Calculated properties

## Rh4Pt intermetallic (No. 166)
PET-OMat-S (machine-learned potential) results
elastic stiffness c44: 107.2 GPa
isotropic Poisson ratio (VRH): 0.287
longitudinal acoustic velocity (polycrystalline average): 5.376 km/s
v_t (polycrystal): 2.940 km/s
Debye temperature from elastic constants: 401.5 K

## Nb2Au4Cd3 intermetallic (No. 164)
PET-MAD-S 1.6 (machine-learned potential) results
elastic stiffness c44: 26.59 GPa
isotropic Poisson ratio (VRH): 0.387
longitudinal acoustic velocity (polycrystalline average): 3.523 km/s
v_t (polycrystal): 1.513 km/s
Debye temperature from elastic constants: 192.7 K

## In4Al2Sb3As3 (No. 115), in the unit cell of In4Ga2Sb3As3
PET-MAD-S 1.6 (machine-learned potential) results
elastic stiffness c44: 34.64 GPa
isotropic Poisson ratio (VRH): 0.289
longitudinal acoustic velocity (polycrystalline average): 4.102 km/s
v_t (polycrystal): 2.234 km/s
Debye temperature from elastic constants: 239.8 K

## Cd2Hg2SSe3 (P3m1)
Stillinger-Weber (force field) results
elastic stiffness c44: 23.34 GPa
isotropic Poisson ratio (VRH): 0.295
longitudinal acoustic velocity (polycrystalline average): 3.624 km/s
v_t (polycrystal): 1.955 km/s
Debye temperature from elastic constants: 216.2 K

## platinum nickel palladium silicide Pt5NiPdSi2 (No. 119)
PET-OMat-S (machine-learned potential) results
elastic stiffness c44: 51.25 GPa
isotropic Poisson ratio (VRH): 0.368
longitudinal acoustic velocity (polycrystalline average): 4.147 km/s
v_t (polycrystal): 1.893 km/s
Debye temperature from elastic constants: 251.2 K

## VPt2Al4 (R-3m)
MACE-MPA-0 (machine-learned potential) results
remark: not the ground state
elastic stiffness c44: 74.80 GPa
highest Γ-point phonon frequency of the simulation cell: 323.9 1/cm
isotropic Poisson ratio (VRH): 0.279
longitudinal acoustic velocity (polycrystalline average): 5.578 km/s
v_t (polycrystal): 3.089 km/s
Debye temperature from elastic constants: 412.0 K

## GaAl5P5As (P3m1)
GFN1-xTB (tight binding) results
elastic stiffness c44: 31.92 GPa
isotropic Poisson ratio (VRH): 0.272
hardness (Vickers, empirical estimate): 5.460 GPa
longitudinal acoustic velocity (polycrystalline average): 6.446 km/s
v_t (polycrystal): 3.608 km/s
Debye temperature from elastic constants: 429.0 K

## TiAg intermetallic (No. 123)
HSE06 results
elastic stiffness c44: 65.12 GPa

## manganese nickel germanide Mn2NiGe (No. 123)
PET-OMat-S (machine-learned potential) results
elastic stiffness c44: 94.73 GPa
isotropic Poisson ratio (VRH): 0.270
longitudinal acoustic velocity (polycrystalline average): 5.040 km/s
v_t (polycrystal): 2.828 km/s
Debye temperature from elastic constants: 406.4 K

## strontium copper germanide SrCuGe (No. 194)
PET-OMAD-S (machine-learned potential) results
elastic stiffness c44: 27.52 GPa
isotropic Poisson ratio (VRH): 0.303
longitudinal acoustic velocity (polycrystalline average): 4.031 km/s
v_t (polycrystal): 2.143 km/s
Debye temperature from elastic constants: 252.0 K

## Nb2VCr (P4/mmm)
r2SCAN results
elastic stiffness c44: -4.48 GPa

## titanium molybdenum boride Ti3MoB4 (No. 166)
PET-OMat-S (machine-learned potential) results
elastic stiffness c44: 136.7 GPa
isotropic Poisson ratio (VRH): 0.298
longitudinal acoustic velocity (polycrystalline average): 7.752 km/s
v_t (polycrystal): 4.155 km/s
Debye temperature from elastic constants: 613.9 K

## rock-salt AlP (Fm-3m)
r2SCAN results
elastic stiffness c44: 48.79 GPa
isotropic Poisson ratio (VRH): 0.285
longitudinal acoustic velocity (polycrystalline average): 7.845 km/s
v_t (polycrystal): 4.305 km/s
Debye temperature from elastic constants: 566.8 K
experiment: AlP (F-43m): Debye temperature 687 K (300 K)

## Nb4Mo3Ru2 intermetallic (No. 164)
PET-OMat-S (machine-learned potential) results
elastic stiffness c44: 102.2 GPa
isotropic Poisson ratio (VRH): 0.327
longitudinal acoustic velocity (polycrystalline average): 5.951 km/s
v_t (polycrystal): 3.017 km/s
Debye temperature from elastic constants: 396.1 K

## CaMg2BN3 (No. 139)
PET-OMAD-S (machine-learned potential) results
elastic stiffness c44: 26.31 GPa
isotropic Poisson ratio (VRH): 0.318
longitudinal acoustic velocity (polycrystalline average): 7.573 km/s
v_t (polycrystal): 3.910 km/s
Debye temperature from elastic constants: 568.8 K

## Hg5ZnSe3Te3 (No. 156)
Stillinger-Weber (force field) results
elastic stiffness c44: 16.07 GPa
isotropic Poisson ratio (VRH): 0.340
longitudinal acoustic velocity (polycrystalline average): 3.033 km/s
v_t (polycrystal): 1.493 km/s
Debye temperature from elastic constants: 160.8 K

## Sr3NiSb2O9 (No. 164)
PET-OMat-S (machine-learned potential) results
elastic stiffness c44: 68.49 GPa
isotropic Poisson ratio (VRH): 0.264
longitudinal acoustic velocity (polycrystalline average): 6.231 km/s
v_t (polycrystal): 3.528 km/s
Debye temperature from elastic constants: 494.5 K

## zinc aluminum gallium oxide Zn4AlGaO7 (No. 194)
MACE-MPA-0+D3(BJ) (machine-learned potential) results
elastic stiffness c44: 48.66 GPa
isotropic Poisson ratio (VRH): 0.367
longitudinal acoustic velocity (polycrystalline average): 6.479 km/s
v_t (polycrystal): 2.970 km/s
Debye temperature from elastic constants: 444.7 K

## NbPtNi2Al4 intermetallic (No. 160)
SevenNet-0 (machine-learned potential) results
elastic stiffness c44: 34.21 GPa
isotropic Poisson ratio (VRH): 0.408
longitudinal acoustic velocity (polycrystalline average): 5.349 km/s
v_t (polycrystal): 2.108 km/s
Debye temperature from elastic constants: 295.7 K

## iron telluride Fe5Te4 (No. 87)
MACE-MPA-0 (machine-learned potential) results
elastic stiffness c44: 28.79 GPa
isotropic Poisson ratio (VRH): 0.290
longitudinal acoustic velocity (polycrystalline average): 3.474 km/s
v_t (polycrystal): 1.890 km/s
Debye temperature from elastic constants: 231.0 K

## Ti2Ni4InGa intermetallic (No. 123)
PET-OMat-S (machine-learned potential) results
elastic stiffness c44: 46.55 GPa
isotropic Poisson ratio (VRH): 0.379
longitudinal acoustic velocity (polycrystalline average): 5.012 km/s
v_t (polycrystal): 2.216 km/s
Debye temperature from elastic constants: 310.9 K

## CuAl4MnSe8 (R3m)
PET-OMat-S (machine-learned potential) results
elastic stiffness c44: 23.89 GPa
isotropic Poisson ratio (VRH): 0.319
longitudinal acoustic velocity (polycrystalline average): 4.756 km/s
v_t (polycrystal): 2.451 km/s
Debye temperature from elastic constants: 294.4 K

## Sc6Bi2P (P-62m)
MACE-MPA-0 (machine-learned potential) results
elastic stiffness c44: 57.93 GPa
isotropic Poisson ratio (VRH): 0.232
longitudinal acoustic velocity (polycrystalline average): 4.636 km/s
v_t (polycrystal): 2.739 km/s
Debye temperature from elastic constants: 321.1 K

## scandium manganese tin nitride ScMnSnN (No. 187)
MACE-MPA-0 (machine-learned potential) results
elastic stiffness c44: 39.36 GPa
isotropic Poisson ratio (VRH): 0.271
longitudinal acoustic velocity (polycrystalline average): 4.687 km/s
v_t (polycrystal): 2.626 km/s
Debye temperature from elastic constants: 344.0 K

## zirconium titanium tin sulfide ZrTiSnS6 (No. 146)
PET-MAD-S 1.6+D3(BJ) (machine-learned potential) results
elastic stiffness c44: 10.20 GPa
isotropic Poisson ratio (VRH): 0.238

## CdCl2-type CoCl2 (No. 166)
rev-vdW-DF2 results
elastic stiffness c44: 6.40 GPa
maximum site-projected spin moment: 2.481 μ_B
isotropic Poisson ratio (VRH): 0.320
experiment: ordered moment 3.1 μB (rhombohedral, for Co, neutron diffraction)

## Y2CrAlO6 (P4/mmm)
HSE06 results
remark: not the ground state
elastic stiffness c44: 112.2 GPa
maximum site-projected spin moment: 2.445 μ_B
isotropic Poisson ratio (VRH): 0.247
longitudinal acoustic velocity (polycrystalline average): 8.359 km/s
v_t (polycrystal): 4.845 km/s
Debye temperature from elastic constants: 733.5 K

## tantalum cadmium carbide Ta5Cd2C3 (No. 166)
PET-OMAD-S (machine-learned potential) results
elastic stiffness c44: 81.77 GPa
isotropic Poisson ratio (VRH): 0.281
longitudinal acoustic velocity (polycrystalline average): 4.469 km/s
v_t (polycrystal): 2.465 km/s
Debye temperature from elastic constants: 336.6 K

## MnB2GeO6 (No. 148), ferromagnetic configuration
PBEsol results
elastic stiffness c44: 51.75 GPa
maximum site-projected spin moment: 4.361 μ_B
isotropic Poisson ratio (VRH): 0.293
longitudinal acoustic velocity (polycrystalline average): 7.751 km/s
v_t (polycrystal): 4.190 km/s
Debye temperature from elastic constants: 666.1 K

## Sc4RuCo3 intermetallic (No. 123)
SevenNet-l3i5 (machine-learned potential) results
elastic stiffness c44: 20.15 GPa
isotropic Poisson ratio (VRH): 0.389
longitudinal acoustic velocity (polycrystalline average): 5.256 km/s
v_t (polycrystal): 2.238 km/s
Debye temperature from elastic constants: 301.7 K

## C5N4 (No. 161)
PET-MAD-S 1.6+D3(BJ) (machine-learned potential) results
elastic stiffness c44: 7.33 GPa
isotropic Poisson ratio (VRH): 0.074

## Cd2Zn3S3Te2 (No. 160)
MACE-MPA-0 (machine-learned potential) results
elastic stiffness c44: 16.17 GPa
isotropic Poisson ratio (VRH): 0.323
longitudinal acoustic velocity (polycrystalline average): 3.844 km/s
v_t (polycrystal): 1.966 km/s
Debye temperature from elastic constants: 220.0 K